First-principles data

compound; space group; method; remark; incompressibility [GPa]
LiMnS₂; C2/m; MACE-MPA-0 (machine-learned potential); "not the ground state; doubtful"; 41
Pb₂SSe; R-3m; r²SCAN; -; 57
ScAlN₂; P4/mmm; GGA-PBEsol; -; 227
V₄InC₃; P6₃/mmc; PET-OMAD-S (machine-learned potential); -; 200